Calculated properties

[PET-MAD-S 1.6 (machine-learned potential)] ordered HgS₀.₈Se₀.₂ (R3m, rhombohedral): bulk modulus = 52 GPa